Simulation summary

EuCu4Ga8 (Fmmm)
functional: PBE+U
net spin moment: 0.00 μ_B/atom

manganese niobium oxide (Mn2Nb2O7) (Fd-3m, #227)
functional: PBE+U
E_f: -2.60 eV per atom

trigonal magnesium arsenide
functional: r2SCAN
elastic constant C33: 101.8 GPa
elastic constant C44: 26.90 GPa
Poisson's ratio (Hill): 0.304
longitudinal wave velocity of the polycrystalline aggregate: 5.179 km/s
polycrystalline transverse sound velocity: 2.746 km/s
θ_D from elastic constants: 330.3 K

RuCoMnNi (Pmmm)
functional: MACE-MPA-0 (machine-learned potential)
lowest zone-center optical phonon frequency (negative if imaginary): 168.1 cm⁻¹

MoTa2GeSi5 (Cm, #8)
functional: PET-OMat-S (machine-learned potential)
incompressibility: 177 GPa

GaTlSeTe (Fmmm, #69), -1% uniaxial strain along [100]
functional: PBE
maximum distance from Tl to its first-shell neighbors: 3.585 Å
mean ε_trans: 0.245 %

tantalum vanadium niobium oxide (Ta2VNbO10) (Amm2, #38), at 10 GPa
functional: PBE
cell parameter a: 6.827 Å
unit-cell parameter b: 6.864 Å
unit cell dimension c: 8.936 Å
calculated density: 5.281 g/cc
mean distance to the closest neighbouring atom: 1.805 Å
shortest Ta–X distance (X in the first shell): 1.842 Å

Sc4Co4Zn3In (Amm2)
functional: PBE
net spin moment: 0.24 μ_B/atom

hafnium titanium zirconium oxide (HfTiZr2O8) (P-42m, #111), +3% uniaxial strain along [001]
functional: PBEsol
effective mass of electrons: 2.41 m_0

rubidium copper vanadium fluoride (RbCuVF5) (Imma, #74)
functional: r2SCAN
net spin moment: 0.25 μ_B/atom

Ta-Ni-Al compound TaNiAl2 (I4/mmm, #139), at 1.5 GPa
functional: PET-OMAD-S (machine-learned potential)
remark: doubtful: it relaxed to a cell whose proportions differ from the given one's by over 8%
V/N: 14.5 Å3/atom

zinc germanium nitride (P21/c, #14), +1% uniaxial strain along [100]
functional: PET-MAD-S 1.6 (machine-learned potential)
E(ε) − E(0): 0.700 meV per atom
applied uniaxial stress (σ > 0 for tension): 1.885 GPa

VNbTa2Ti2C6 (Amm2, #38), -4.5% uniaxial strain along [001]
functional: PBEsol
theoretical energy gap: 0.00 eV

yttrium scandium indium nitride (YSc3In2N6) (Cm, #8), -2.25% uniaxial strain along [100], other dimensions held
functional: PBE
E(ε) − E(0): 6.090 meV per atom
applied uniaxial stress (σ > 0 for tension): -6.930 GPa

titanium copper oxide (TiCu3O4) (P2/m, #10)
functional: LDA+U
theoretical energy gap: 0.83 eV
experiment: TiCu3O4 (phase not stated): optical gap = 2.15 eV (powder, Tauc plot with exponent 1/2, UV-Vis DRS Tauc plot)

In3PAs2 (I-4m2, #119)
functional: GFN1-xTB (tight binding)
V/N: 27.5 Å3/atom